Simulation summary

According to mBEEF, a (010) slab of Be2ZnTe3 (space group Cc) (18.3 Å film) has an E_vac − E_CBM of 3.28 eV.

According to DFT-r2SCAN, a (11-20) slab of LaPdAs (space group P63/mmc) (6.5 Å film) has an E_vac − E_CBM of 3.57 eV.

At the DFT-r2SCAN level, a (110) slab of Ga2AsBi (space group I-42d) (14.9 Å film) shows an E_vac − E_CBM of 4.07 eV.

According to DFT-PBEsol, a (010) slab of BiVO4 (space group Pbcn) (5.9 Å film) has an E_vac − E_CBM of 4.69 eV.

At the MGGAC level, a (11-20) slab of CaTiSb2 (space group R3m) (4.0 Å film) shows an E_vac − E_CBM of 3.88 eV.

According to DFT (LDA), a (100) slab of AlZrTaO6 (space group P42nm) (7.0 Å film) has an E_vac − E_CBM of 4.80 eV.

According to mBEEF, a (010) slab of Tl2ZrSe3 (space group P21/m) (8.0 Å film) has an E_vac − E_CBM of 3.55 eV.

At the TM level, the (11-20) surface of KTaO3 (space group R-3) (10.9 Å film) shows an E_vac − E_CBM of 1.96 eV.

According to DFT-r2SCAN, a (010) slab of Hg3STe2 (space group Cmc21) (7.7 Å film) has an E_vac − E_CBM of 4.34 eV.

At the DFT (LDA) level, a (100) slab of Cs2TeCl4Br2 (space group I4/mmm) (7.5 Å film) shows an E_vac − E_CBM of 3.89 eV.

According to HSE06+D3, an isolated sheet of ordered SnS0.5Se1.5 (space group Pmn21) (1 layer) (remark: doubtful) has an E_vac − E_CBM of 5.00 eV.

According to r2SCAN+D3(BJ), a (11-20) slab of Ba2AuP (space group R-3m) (18.5 Å film) has an E_vac − E_CBM of 2.56 eV.

At the HSE12s+SOC level, the (100) surface of SrGaAlS4 (space group P4/nbm) (11.0 Å film) shows an E_vac − E_CBM of 3.18 eV.

At the DFT-r2SCAN level, the (010) surface of YScInN3 (space group Pmmn) (4.7 Å film) shows an E_vac − E_CBM of 2.13 eV.

At the optB86b-vdW level, a (11-20) slab of ordered GeS0.5Te0.5 (space group R3m) (8.0 Å film) shows an E_vac − E_CBM of 4.19 eV.

According to DFT-PBEsol, a (100) slab of CdHg2Zn2Te5 (space group C2) (5.0 Å film) has an E_vac − E_CBM of 3.28 eV.

According to SG4, an isolated sheet of Ge4SSe2Te has an E_vac − E_CBM of 3.32 eV.

At the DFT (LDA) level, a (100) slab of ordered GaP0.2Sb0.8 (space group Imm2) (4.2 Å film) shows an E_vac − E_CBM of 4.12 eV.

At the DFT-PBEsol level, a (100) slab of Cs2SnBr4I2 (space group I4/mmm) (7.9 Å film) shows an E_vac − E_CBM of 5.14 eV.

According to DFT (LDA), a (100) film of CdHgS2 (about 10 Å thick ({110} on the underlying cubic axes), with Te for the outermost S) has an E_vac − E_CBM of 4.42 eV.

According to DFT-r2SCAN, a (010) slab of Ca5ZnO6 (space group C2/m) (14.9 Å film) has an E_vac − E_CBM of 1.08 eV.

According to DFT-PBEsol, the (010) surface of Ba2ZnNAs (space group P21/m) (4.1 Å film) has an E_vac − E_CBM of 1.48 eV.

According to optB88-vdW, a (001) slab of SrHN (space group Cmcm) (13.6 Å film) has an E_vac − E_CBM of 1.67 eV.

According to DFT-PBEsol, a (11-20) slab of RaCa2As2 (space group P-3m1) (7.3 Å film) has an E_vac − E_CBM of 2.95 eV.

At the DFT-PBEsol level, a (100) slab of K2NaSbO4 (space group I-4) (9.2 Å film) shows an E_vac − E_CBM of 3.38 eV.

According to DFT-PBEsol, a (100) slab of LiMgBN2 (space group I-4m2) (3.8 Å film) has an E_vac − E_CBM of 2.22 eV.

According to BEEF-vdW, a (110) slab of Ga2SiS (space group I-42d) (5.9 Å film) has an E_vac − E_CBM of 4.93 eV.

At the DFT-r2SCAN level, a (11-20) slab of Tl3AsSe3 (space group R3m) (9.8 Å film) shows an E_vac − E_CBM of 3.33 eV.

At the WC level, a (100) slab of Ba2MgS2I2 (space group I4/mmm) (9.9 Å film) shows an E_vac − E_CBM of 2.28 eV.

At the DFT-HSE06 level, a (001) slab of CaCoF4 (space group I41/a) (5.5 Å film) shows an E_vac − E_CBM of 2.12 eV.

According to DFT-HSE06, a (100) slab of Ba2MgP2 (space group Cmc21) (4.4 Å film) has an E_vac − E_CBM of 1.16 eV.

At the DFT-HSE06 level, a (010) slab of OsBiSe (space group P21/c) (16.0 Å film) shows an E_vac − E_CBM of 4.25 eV.